compound & symmetry & functional & result \\
\hline
KIBr$_4$ & I4/mcm, #140 & r2SCAN+rVV10 & mean Bader atomic volume of potassium 20.8 Å^3; mean Bader atomic volume of iodine 30.1 Å^3; mean Bader atomic volume of bromine 38.2 Å^3 \\
C$_9$H$_6$FNO$_2$ & P2$_1$/c, #14 & r2SCAN+rVV10 & smallest carbon–carbon separation d$_{min}$ 1.38 Å \\